Simulation summary

DFT-r2SCAN run on LiScTiCoCu2Al3 [Pm] finished: mean bond length between the Ti site and its 11 nearest neighbours = 2.771 Å